Relaxed structures from a DFT study of these cases:
- an O vacancy with added H near the interface of orthorhombic Hf0.5Zr0.5O2(100) on amorphous SiO2
- an O vacancy near the interface of orthorhombic Hf0.5Zr0.5O2(100) on amorphous SiO2

They can include metastable forms and reference structures, such as a clean host or a free molecule. Learned potentials proposed many of the starting structures, and made any amorphous part.

A periodic cell (HHf25O173Si37Zr25, charge -1), relaxed in HSE06:
261
Lattice="11.3069 0 0 0.0483 11.343 0 0 0 25.8547" pbc="T T T"
O 9.692 7.999 0.043
O 11.207 10.265 0.065
O 6.749 1.07 0.168
O 2.886 6.002 0.186
O 4.961 7.647 0.248
O 9.313 1.884 0.261
O 7.271 8.845 0.259
O 4.908 4.14 0.416
O 0.342 6.787 0.353
O 2.461 10.923 0.37
Hf 1.097 4.972 0.949
Zr 2.424 1.843 0.95
Zr 9.119 4.13 0.953
Hf 3.562 9.284 1.045
Zr 11.297 8.606 1.22
Zr 4.656 5.842 1.312
Zr 6.837 10.695 1.274
Hf 10.462 0.614 1.44
Hf 5.924 2.787 1.369
Hf 8.234 7.405 1.419
O 4.249 1.624 1.788
O 10.912 3.71 1.844
O 8.792 10.754 1.752
O 6.598 6.21 1.88
O 1.863 8.471 1.896
O 7.697 3.336 2.435
O 2.022 3.42 2.442
O 5.326 10.102 2.405
O 0.934 1.102 2.465
O 8.895 5.619 2.596
O 9.913 7.939 2.581
O 6.483 1.034 2.746
O 3.225 5.6 2.681
O 4.157 7.935 2.665
O 11.027 10.245 2.701
O 5.303 4.051 3.008
O 0.718 6.155 2.951
O 7.492 8.702 2.966
O 3.019 10.764 3.041
O 9.794 1.64 3.105
Zr 4.597 0.52 3.616
Zr 0.265 2.859 3.619
Zr 2.427 7.338 3.626
Zr 7.066 5.127 3.661
Zr 9.271 9.705 3.737
Hf 7.955 1.824 4.026
Hf 3.438 4.09 4.03
Hf 10.316 6.309 4.027
Hf 5.654 8.606 3.967
Hf 1.261 10.895 3.99
O 3.521 2.003 4.471
O 10.357 4.254 4.527
O 5.845 6.551 4.476
O 1.263 8.809 4.51
O 8.113 11.117 4.533
O 0.519 1.298 5.033
O 5.075 10.358 5.029
O 7.311 3.572 5.061
O 2.764 5.831 5.129
O 9.581 8.107 5.064
O 1.694 3.562 5.236
O 8.488 5.835 5.227
O 6.208 1.306 5.345
O 3.962 8.093 5.268
O 10.727 10.39 5.281
O 4.702 4.28 5.712
O 0.198 6.548 5.721
O 6.981 8.839 5.666
O 2.484 11.107 5.719
O 9.186 2.04 5.754
Zr 2.316 1.813 6.292
Zr 9.118 4.094 6.306
Zr 4.583 6.36 6.291
Zr 0.084 8.644 6.281
Zr 6.863 10.901 6.294
Hf 10.373 0.648 6.621
Hf 8.13 7.441 6.598
Hf 3.656 9.695 6.619
Hf 5.868 2.893 6.67
Hf 1.374 5.151 6.666
O 6.436 6.257 7.111
O 1.93 8.585 7.135
O 4.139 1.77 7.193
O 10.952 4.005 7.176
O 8.685 10.861 7.179
O 0.836 1.153 7.601
O 9.902 7.973 7.643
O 7.636 3.453 7.717
O 3.155 5.682 7.689
O 5.411 10.258 7.652
O 8.781 5.709 7.847
O 11.039 10.239 7.835
O 1.994 3.417 7.941
O 4.278 8.003 7.867
O 6.524 1.184 7.983
O 0.767 6.294 8.339
O 7.528 8.597 8.314
O 9.783 1.783 8.418
O 5.255 3.983 8.414
O 3.075 10.845 8.372
Zr 6.952 5.237 8.92
Zr 2.51 7.452 8.889
Zr 9.229 9.757 8.893
Zr 4.749 0.663 8.97
Zr 0.189 2.904 8.959
Hf 10.222 6.437 9.19
Hf 1.229 10.845 9.16
Hf 5.714 8.727 9.291
Hf 7.944 1.944 9.357
Hf 3.438 4.054 9.359
O 5.724 6.638 9.675
O 1.219 8.792 9.651
O 10.339 4.376 9.837
O 3.542 1.986 9.998
O 8.299 11.295 9.958
O 0.637 1.241 10.117
O 2.745 5.844 10.243
O 9.613 8.177 10.228
O 5.175 10.492 10.243
O 7.325 3.727 10.406
O 8.433 5.988 10.404
O 10.721 10.403 10.373
O 3.906 8.224 10.537
O 6.207 1.478 10.627
O 1.624 3.558 10.632
O 7.037 8.982 10.931
O 4.691 4.335 11.032
O 11.328 6.578 11.014
O 9.171 2.229 11.142
O 2.265 10.873 11.115
Zr 4.467 6.43 11.443
Zr 2.172 1.582 11.533
Zr 9.056 4.298 11.513
Zr 0.134 8.69 11.455
Hf 10.009 0.438 11.688
Zr 6.75 10.987 11.681
Hf 8.242 7.577 11.838
Hf 1.23 5.276 11.865
Hf 5.93 3.072 12.112
O 6.395 6.402 12.142
O 1.83 8.277 12.273
Hf 3.357 9.541 12.317
O 10.867 3.999 12.541
O 0.277 1.51 12.628
O 8.463 11.15 12.584
O 3.003 5.86 12.798
O 9.897 8.21 12.877
O 3.471 0.986 12.952
O 8.792 5.831 12.991
O 10.964 10.348 12.953
O 6.086 1.287 13.126
O 5.183 10.412 13.077
O 7.479 3.84 13.226
O 4.635 7.761 13.173
O 1.884 3.296 13.287
Si 0.268 2.884 13.473
O 4.528 3.416 13.525
O 7.297 8.309 13.515
Si 6.123 7.252 13.566
Si 4.796 0.523 13.778
O 0.826 5.87 13.77
Si 10.337 9.292 14.034
Si 7.855 5.176 14.175
O 2.708 9.888 14.165
Si 2.301 6.156 14.316
Si 3.182 3.529 14.373
O 6.512 6.04 14.603
O 0.319 8.73 14.803
O 10.995 2.676 14.909
O 2.986 4.933 15.114
O 9.21 9.589 15.145
O 2.553 7.48 15.174
Si 1.879 8.958 15.182
O 4.751 0.673 15.396
O 2.878 2.37 15.454
O 8.726 4.995 15.501
O 0.36 0.381 16.062
Si 11.055 1.87 16.335
Si 4.103 1.839 16.36
O 5.086 3.132 16.496
O 9.457 7.347 16.511
O 9.523 1.569 16.745
Si 9.567 5.73 16.728
Si 9.226 8.937 16.654
O 1.789 9.598 16.677
O 11.043 5.176 16.796
Si 0.555 10.536 17.163
O 0.505 2.742 17.401
O 7.484 2.966 17.366
O 10.479 9.683 17.386
O 7.809 9.191 17.453
Si 6.048 3.564 17.723
Si 1.008 4.369 17.68
O 3.677 1.392 17.858
Si 8.623 2.027 17.995
O 6.21 5.143 18.044
O 8.811 5.399 18.128
O 7.909 0.712 18.644
O 0.892 11.284 18.559
Si 7.466 5.722 18.928
Si 7.119 8.841 18.902
H 9.396 2.717 19.031
O 5.495 2.812 19.042
O 7.415 7.298 19.193
O 5.503 8.975 19.186
Si 4.219 1.872 19.328
O 0.332 4.459 19.283
O 1.213 6.936 19.739
O 7.818 9.809 19.999
Si 0.273 10.954 20.009
O 10.019 11.247 20.045
Si 8.432 11.299 19.985
O 4.701 0.559 20.122
O 0.531 9.396 20.216
Si 1.002 5.429 20.331
O 3.261 2.64 20.397
O 7.442 5.007 20.376
O 3.082 8.712 20.389
Si 1.545 8.235 20.618
Si 4.685 8.765 20.591
O 2.47 5.042 20.911
O 0.883 0.486 21.182
O 4.986 4.437 21.178
O 7.927 0.813 21.262
Si 3.484 3.923 21.394
O 5.183 7.435 21.37
Si 6.516 4.6 21.627
Si 4.648 0.152 21.688
O 0.106 5.563 21.697
O 5.041 9.931 21.662
O 7.106 3.211 22.186
O 1.151 7.933 22.168
O 3.212 0.393 22.331
Si 7.182 1.627 22.404
Si 1.652 0.655 22.567
O 5.703 1.003 22.567
O 6.494 5.734 22.796
Si 0.467 6.624 22.853
Si 5.469 6.987 22.895
O 3.343 3.665 23.007
O 1.376 2.122 23.191
O 4.103 6.65 23.68
O 10.427 6.819 23.728
O 1.218 10.918 23.692
O 8.053 1.434 23.766
O 6.184 8.176 23.763
O 1.612 6.176 23.9
Si 2.504 2.854 24.128
Si 2.834 6.918 24.675
O 3.313 1.75 24.975
O 2.682 8.45 25.173
Si 7.929 1.914 25.274
Si 10.204 6.461 25.297
Si 5.895 8.662 25.256
Si 1.145 11.1 25.274
O 1.873 3.579 25.5
O 10.687 4.81 25.541
O 5.224 10.089 25.634
O 7.449 3.412 25.659
O 0.599 1.22 25.803
O 8.656 5.91 25.842
